Simulation summary

- CuLi5 (P4/mmm), cell parameters taken from Ag5Cu: PET-OMAD-S (machine-learned potential) (remark: without LO-TO splitting) highest zone-center phonon frequency 392 cm-1
- CsNaSn2Sb2 (P-3m1): SevenNet-l3i5 (machine-learned potential) (remark: without LO-TO splitting) highest zone-center phonon frequency 124 cm-1
- Mg2SO (Cmmm): DFT-LDA (remark: without LO-TO splitting) highest zone-center phonon frequency 557 cm-1
- AlNiRuHf (F-43m): PET-OMat-S (machine-learned potential) (remark: without LO-TO splitting) highest zone-center phonon frequency 271 cm-1